| compound | symmetry | functional | remark | net magnetization [μ_B/atom] |
|---|---|---|---|---|
| V3Sn | Cmcm, #63 | r²SCAN | - | 0.14 |
| CuB9N9I | P3, #143 | r2SCAN+rVV10 | - | 0.00 |
| K2PtBr5 | Cmcm, #63 | r2SCAN+rVV10 | - | 0.00 |
| CsTaSe3 | P6_3/mmc, #194 | r²SCAN | - | 0.00 |
| CrWO4 | P2/c, #13 | r²SCAN | - | 0.67 |
| Bi8Te9 | R-3m | r2SCAN+rVV10 | - | 0.00 |
| Cs2KAs | P6_3/mmc, #194 | PBE | - | 0.00 |
| ZrAl | P4/mmm, #123 | r²SCAN | - | 0.00 |
| C15 TiFe2 | Fd-3m, #227 | r²SCAN | - | 1.13 |
| Mo6AlGe | Pm-3, #200 | PBE | - | 0.00 |
| SmNi4Ge | Cmmm, #65 | PBE | 4f moments left out | 0.00 |
| Ca3MnFe2O8 | Pmn21 | r²SCAN | - | 0.00 |
| ScZnAl | P4_122, #91 | r²SCAN | - | 0.00 |
| lithium hydroxide | R3m, #160 | r2SCAN+D4 | - | 0.00 |
| Ba2CuPdO4 | P-1 | r²SCAN | - | 0.00 |
| tricobalt tetrasulfide | P-3m1, #164 | r²SCAN | - | 0.00 |
| NaMnVO4 | Fdd2, #43 | r2SCAN+U | - | 0.00 |
| hexagonal diamond silicon | P6_3/mmc, #194 | LAK | - | 0.00 |
| CsKPt2Te4 | Cm, #8 | PBE | - | 0.00 |
| vanadium tetrasulfide | Cccm, #66 | r²SCAN | - | 0.00 |
| ordered SrSe0.5S0.5 | I4_1/amd, #141 | r2SCAN+rVV10 | - | 0.00 |
| TaRhAs | Pnma, #62 | r²SCAN | - | 0.00 |
| WNi6Al | P4/mmm | r²SCAN | - | 0.00 |
| CoIr | P4/mmm | PBEsol | - | 0.47 |